Simulation summary

DFT-r2SCAN gives cesium potassium palladium chloride (CsKPdCl4) (Pmmm, no. 47) (+1.5% (001) biaxial strain) (remark: without LO-TO splitting) a highest optical phonon frequency at Γ of 318 cm-1.